At the HISS level, Mg2Zn3SSe4 (space group R3m) shows a theoretical E_g^dir of 3.139 eV and an orientationally averaged effective hole mass (harmonic average) of 0.449 m₀.